crystal & symmetry & system & functional & remark & solution energy of La relative to bulk La and bulk Al [eV] \\
\hline
OsAl & Pm-3m & La on Al's site & PBEsol on r2SCAN geometries & not checked against measurements & 3.56 \\